Simulation summary

Crystal & Space group & Theory & Result \\
\hline
BaMg2Si2O7 & C2/c, #15 & HSE06 & conduction-band effective mass 0.42 m0 \\
TiGa7 & Fm-3m, #225 & PBEsol & calculated bandgap 0.00 eV \\